We ran SCAN on TaC2 (No. 191) and found that its volume per atom is 9.1 A^3/atom.